First-principles data

compound; space group; theory; result
K1 N3 Si2; Cmc21; r2SCAN; net moment 0.00 μB per atom
ordered Ca7Cd0.5Zn0.5O8; P4/mmm; HSE06; net moment 0.00 μB per atom
forsterite (Mg2SiO4); -; an optimally tuned hybrid (PBE-based); "calculated excess of the least direct gap over the band gap, by the optimally tuned hybrid 0.00 eV; tuned share of exact exchange at short range 36.8 %; spread of the Wannier function that it's tuned on 0.83 Å²"
MgGa2SiN4; Pmn21; HSE06; "calculated least direct gap 4.54 eV; density 4.69 g/cm³; energy above competing phases 5 meV/atom"